monoclinic ZrTa3Pt2Ge4 in Cm (uniaxially strained by -0.5% along [001]) was studied in r²SCAN, where its density of states within about 0.2 eV of the Fermi energy equals 0.350 states/eV per atom, its elastic strain energy equals 0.180 meV atom⁻¹ and its applied uniaxial stress (σ > 0 for tension) equals -0.606 GPa. MoFe4Au in F-43m (+2% biaxial strain in the (001) plane) was studied in LDA (remark: doubtful), where its computed E_g equals 0.0 eV. trigonal NbW3Se5Te3 in P3m1 (+3% strain along [0001], no Poisson relaxation) was studied in LDA, where its density of states within about 0.4 eV of the Fermi energy equals 0.277 states/eV per atom. Within HISS, monoclinic C6H6IN in P2_1/m is found to have a computed E_g of 5.0 eV. Within HSE06, orthorhombic CaMg in Pnma is found to have a computed E_g of 0.0 eV. hexagonal lanthanum antimonide in P6_3/mmc was studied in HSE12, where its computed lowest direct bandgap equals 0.808 eV. tetragonal AgAl2Se4 in P-42m (fixed AgAl2Te4 cell) was studied in LDA, where its computed E_g equals 0.0 eV. monoclinic Au3Ni4In2 in C2/m was studied in HSE06, where its formation energy from the elements equals -0.1 eV/atom.